Computed values

Formula & Symmetry & Method & Energy above hull [meV/atom] & Cohesive energy [eV/atom] & Density [g/cm³] & Formation energy with spin-orbit coupling [eV/atom] \\
\hline
Pb4Hf2Sb2O13 & Imm2 & r2SCAN meta-GGA & 0.0 & 5.30 & 8.98 & -2.091 \\